First-principles data

compound  symmetry  case  functional  formation energy [eV]
Ag$_3$InI$_6$  #5  neutral iodine-site vacancy (VI), I-rich chemical potentials  r2SCAN+rVV10  1.9
MnPtZn2  Pmmn  neutral Zn vacancy, Zn-rich  r2SCAN  1.1
Sr$_2$Pt$_2$Cu  #71  neutral strontium-site vacancy (VSr), Sr-rich chemical potentials  r2SCAN  2.3
CuGaGeTe4  I-4  neutral Te vacancy, Te-rich  r2SCAN+rVV10  1.9
Ba$_2$GdNbO$_6$ double perovskite  #87  neutral oxygen-site vacancy (VO), O-rich chemical potentials  r2SCAN  6.5
YZrCo$_6$  #160  neutral yttrium-site vacancy (VY), Y-rich chemical potentials  r2SCAN  1.6
columbite-type ZnV$_2$O$_6$  -  neutral vanadium-site vacancy (v$_{V}$), V-rich chemical potentials  r2SCAN+U  10.8
Mg2TaN3  C2/m  neutral N vacancy, N-rich  r2SCAN  3.6
sulvanite-type Cu$_3$VTe$_4$  -  neutral copper-site vacancy (v$_{Cu}$), Cu-rich chemical potentials  r2SCAN+rVV10  0.8
SrAg$_8$Al$_4$  #139  neutral aluminum-site vacancy (VAl), Al-rich chemical potentials  r2SCAN  1.2
Mn$_6$Co$_5$Ga  #8  neutral cobalt-site vacancy (VCo), Co-rich chemical potentials  r2SCAN  1.8
K$_2$Pb$_2$O$_3$  #199  neutral oxygen-site vacancy (VO), O-rich chemical potentials  r2SCAN+rVV10  3.8
La$_3$BiSe$_6$  #58  neutral selenium-site vacancy (VSe), Se-rich chemical potentials  r2SCAN+rVV10  2.6
Mo$_2$Te$_3$Se  #156  neutral molybdenum-site vacancy (VMo), Mo-rich chemical potentials  r2SCAN+rVV10  4.0
ScCrTeO$_6$  #163  neutral oxygen-site vacancy (VO), O-rich chemical potentials  HSE06  3.4
Ga$_2$Si$_2$O$_7$  #14  neutral gallium-site vacancy (VGa), Ga-rich chemical potentials  r2SCAN  10.1